DFT results

crystal & system & method & Wiberg bond index of the Mo–O bond to the leaving group & net atomic charge of the molybdenum centre from intrinsic atomic orbitals [e] & partial charge on the leaving oxygen from intrinsic atomic orbital analysis [e] & Wiberg index of the developing Mo···F bond \\
\hline
first transition state (TS1) in the aqueous reaction of F⁻ with MoO₂(OH)-OMoO₂OH (MoO₃ model cluster, Mo-O scission) & no further explicit waters, etchant at 1 mol/L, a path on which the metal first binds the new group; at this point: Mo-F forms and H transfer & ωB97M-V/SMD//B3LYP-D4 & 0.73 & 1.93 & -0.82 & 0.14 \\